Computed values

Calculations on the point defect F_Se in 2H-tungsten diselenide with DD-RSH-CAM yield a shortest F–W bond length, q = +1 of 2.21 Å, a F displacement from the ideal lattice site, charge state +1 of 0.50 Å, a shortest F–W bond length, q = 0 of 2.14 Å, a F displacement from the ideal lattice site, charge state 0 of 0.51 Å, a shortest F–W bond length, q = -1 of 2.12 Å and a F displacement from the ideal lattice site, charge state -1 of 0.61 Å.
With DD-RSH-CAM, we obtain for F on S's site in 2H-WS2 (P63/mmc) a shortest F–W bond length, q = +1 of 2.20 Å, a F displacement from the ideal lattice site, charge state +1 of 0.33 Å, a shortest F–W bond length, q = 0 of 2.13 Å, a F displacement from the ideal lattice site, charge state 0 of 0.40 Å, a shortest F–W bond length, q = -1 of 2.14 Å and a F displacement from the ideal lattice site, charge state -1 of 0.55 Å.